Simulation summary

Within HSE06 on r2SCAN geometries, an O atom (bonded to 3 Ga; 3.76 Å from the defect) at an O vacancy holding one H (charge +1; as H on metal; the missing O was bonded to 1 Ga and 2 Zn; nearest metals Ga at 1.6 Å, Zn at 2.0 Å, Zn at 2.1 Å, Zn at 3.4 Å and Ga at 3.6 Å) in InGaZnO4 in a low-density amorphous state at 5.24 g/cm³ (remark: such values missed their lab check; a learned potential made the glass) is found to have an oxygen-17 quadrupolar coupling C_Q of 4.41 MHz.